DFT results

aqueous [Ga(C5H7O2)2(H2O)2]⁺, octahedral, singlet, ligand bound by 4 carbonyl O; ligand, in any protonation state: acetylacetonate by B3LYP-D4/C-PCM with no outer waters → distance from the most positive H to its bonded O atom 0.973 Å, ZPE correction 720.7 kJ/mol, Ga coordination number 6
aqueous [Pb(C2H7NO)(OH)]⁺, distorted trigonal pyramidal, singlet, ligand bound by 1 alcohol OH and 1 amine N, protonated at coordinated alcohol O; ligand, in any protonation state: ethanolamine by B3LYP-D4/C-PCM with no outer waters → distance from the most positive H to its bonded O atom 0.971 Å, ZPE correction 294.8 kJ/mol, Pb coordination number 3
[Ru(NH3)6(H2O)]⁴⁺(aq), capped trigonal prismatic shape, total spin S = 0 by B3LYP-D4/C-PCM with no outer waters → distance from the most positive H to its bonded O atom 0.974 Å, ZPE correction 713.9 kJ/mol, Ru coordination number 7
aqueous species Cd(C2H3N3)2(H2O)4²⁺, octahedral, singlet, ligand bound by 2 ring N, protonated at ring N ×2; ligand, in any protonation state: 1,2,4-triazole by B3LYP-D4/C-PCM with no outer waters → distance from the most positive H to its bonded O atom 0.971 Å, ZPE correction 575.7 kJ/mol, Cd coordination number 6